[r²SCAN+U] Na₂CrH₂F₈ (space group C2/m) (remark: the magnetic order is undecided): net magnetic moment = 0.15 μB per atom
[r²SCAN] Yb₂Al₃Sn₃ (space group Cmmm): volume = 21.9 Å³ per atom
[r²SCAN] CuZn₂Mn₃O₈ (space group C2/m): formation energy = -1.75 eV per atom
[r²SCAN] LiPd₅Be₃Ga (space group P4/mmm): volume = 12.1 Å³ per atom
[r²SCAN+rVV10] CsVCl₂F (space group Cmcm): density = 3.70 g/cm³, cohesive energy = 4.25 eV/atom
[r²SCAN+rVV10] Rb2MgI4 (space group I4/mmm): formation energy = -1.47 eV per atom
[r²SCAN] CuFeS₂ (space group Fmm2): net magnetic moment = 0.00 μB per atom
[r²SCAN] CaPr₃Ga₂ (space group P-3m1): density of Pr d states at the Fermi level = 1.34 per eV per Pr atom